The (101) surface plane of double perovskite Sr2CuTeO6 was studied in r2SCAN meta-GGA, where its surface energy per unit area equals 1.05 J m-2.
Within r2SCAN meta-GGA, the (121) surface plane of RbMoSbO6 [Ima2] is found to have a surface energy per unit area of 0.89 J m-2.
Within r2SCAN meta-GGA, the (010) surface plane of strontium palladium silicide (SrPd4Si2) [Cmmm] is found to have a surface energy per unit area of 1.17 J m-2.
Within r2SCAN+U+rVV10, the (31-2) surface plane of Ba2TiOF6 [C2/m] is found to have a surface energy per unit area of 0.49 J m-2.
Within r2SCAN meta-GGA, the (10-11) surface plane of strontium nickel iridium oxide (Sr3NiIrO6) [R-3c] is found to have a surface energy per unit area of 1.16 J m-2.
The (110) surface plane of thallium vanadium selenide (Tl3VSe4) [I-43m] was studied in r2SCAN+rVV10, where its surface energy per unit area equals 0.28 J m-2.
Within r2SCAN meta-GGA, the (0001) surface plane of cobalt silicide (Co2Si3) [P6_3/mmc] (no spin) is found to have a surface energy per unit area of 1.86 J m-2.
The (010) surface plane of Ag2TeS3 [Cc] was studied in r2SCAN+rVV10, where its surface energy per unit area equals 0.46 J m-2.
Within r2SCAN+rVV10, the (100) surface plane of calcium cadmium telluride (CaCd4Te5) [I-4m2] is found to have a surface energy per unit area of 0.38 J m-2.
The (210) surface plane of B2 FeCo [Pm-3m] was studied in r2SCAN meta-GGA, where its surface energy per unit area equals 2.94 J m-2.
The (103) surface of Tb2ZrSe5 [Pnma] was studied in r2SCAN meta-GGA, where its surface energy per unit area equals 0.64 J m-2.
Within r2SCAN meta-GGA, the (20-1) surface plane of Pd8Ge2Si [C2/m] is found to have a surface energy per unit area of 1.47 J m-2.
Within r2SCAN meta-GGA, the (001) surface plane of cesium telluride (Cs2Te) [Pnma] is found to have a surface energy per unit area of 0.18 J m-2.
The (0001) surface of PbGeO3 [R-3] was studied in r2SCAN+rVV10, where its surface energy per unit area equals 0.14 J m-2.
The (001) surface plane of lithium zinc tin telluride (Li2ZnSnTe4) [I-42m] was studied in r2SCAN meta-GGA, where its surface energy per unit area equals 0.33 J m-2.
The (150) surface plane of intermetallic Zr3Ag4Zn2 [Cccm] was studied in r2SCAN+rVV10, where its surface energy per unit area equals 2.02 J m-2.